compound, case, theory, remark, "segregation energy at the most stable site, relative to a substitutional site in bulk Al3Sc (negative = favorable segregation) [eV]"
W_Al at the Σ5 (210)[001] STGB in L1₂ Al3Sc, one solute per 1.12 nm² of boundary area, RPBE, not checked against measurements, -0.74